Simulation summary

Crystal, Symmetry, Case, Theory, Result
NbSn2S6, C2/m, "uniaxially strained by +3% along [001], zero transverse strain", r²SCAN+D3(BJ), electronic density of states near the Fermi level (within about 0.2 eV) 0.199 states/eV per atom; E_strained − E_unstrained 3.675 meV per atom; uniaxial stress (tension positive) 1.866 GPa
Hg3GeO4, P1, -, r²SCAN+D3(BJ), mean atomic volume 17 Å^3/atom